Simulation summary

Sr3Al2P4 (space group C2/c, #15), Li incorporated on the Sr sublattice, 4e (0, 0.1, 0.25); r2SCAN with HSE06 band edges; transition level (-/+) above Ev 0.42 eV; transition level (-/+) below Ec 1.55 eV
HfZrO4 (HZO) (space group Pc, #7), Y–W complex (Y_Zr–W_Hf), alloy with ordered site occupancy; HSE06 (remark: some electrons of W_Hf–Y_Zr(-4) may be the host's own); total spin moment for q = -4 1 Bohr magnetons
VRuAs (space group F-43m), (110) surface, ending in VRuAs over VRuAs, from the bulk band edges; r2SCAN; CBM depth below vacuum 3.95 eV
WRu7 (space group P-6m2, #187), vacancy-mediated Ru self-diffusion, path: the easiest; r2SCAN on a learned potential's paths; E_mig 2.17 eV
2H-tungsten diselenide, Mg incorporated on the W sublattice, at the allowed chemical potentials that minimize its formation energy; r2SCAN+rVV10 with HSE06 band edges (remark: further charges may be stable); energy of formation for net charge +2 with the electron chemical potential at the VBM 4.04 eV; energy of formation for net charge +1 with the electron chemical potential at the VBM 3.74 eV; energy of formation for net charge 0 with the electron chemical potential at the VBM 3.53 eV; energy of formation for net charge -1 with the electron chemical potential at the VBM 3.87 eV; energy of formation for net charge -2 with the electron chemical potential at the VBM 4.94 eV
Ba2Hf3O8 (space group C2/m), (110) surface, ending in O over O and Ba; r2SCAN; energy of occupied surface states above the valence band maximum 0.36 eV; empty surface state depth below EC 0.24 eV; direction-averaged surface stress (tensile positive) 0.8 N/m
C6H4CuN5 (space group P-1, #2), (1 2 2) facet, CuN-terminated, with N beneath; r2SCAN+rVV10; direction-averaged surface stress (tensile positive) -0.1 N/m
double perovskite Ca2FeReO6, (0 0 1) facet, Ca2O2-terminated, with 2 O beneath; r2SCAN; work function φ 2.41 eV
alpha-SnO (space group P4/nmm), vacancy of O next to a vacancy of O; HSE06 (remark: shallow levels aren't counted); q_max (most positive stable charge) 2 e; minimum stable defect charge q 0 e
olivine-type calcium orthogermanate, native O interstitial; HSE06; double acceptor level (2-/-) above Ev 3.26 eV; double acceptor level (2-/-) below Ec 2.23 eV
La2RhAl4Ge2 (space group I4/mmm, #139), (1 0 3) facet, La-terminated, with Al beneath; r2SCAN; direction-averaged surface stress (tensile positive) 1.2 N/m
IrIn2 (space group Fddd, #70), (0 0 1) facet, In-terminated, with Ir beneath; r2SCAN; work function φ 4.34 eV
alpha-AgGaO2 (space group R-3m), (01-12) surface, ending in O over AgGa, from the bulk band edges; r2SCAN; ionization energy 5.74 eV
WMoTe2Se2 (space group P-6m2, #187), Re incorporated on the W sublattice; r2SCAN+rVV10 with HSE06 band edges; donor level (0/+) above Ev 0.68 eV; donor level (0/+) below Ec 0.38 eV
Cu2O (cuprous oxide), Li diffusing interstitially, cuprite, +1 charge state; RPA+ on HSE06's orbitals (remark: this method missed its lab check); migration energy barrier for 3D percolation 0.07 eV
SrYCuSe2S (space group Cmcm), (001) surface, ending in half a plane of SrCuS over Se, from the bulk band edges; r2SCAN; ionization energy 4.72 eV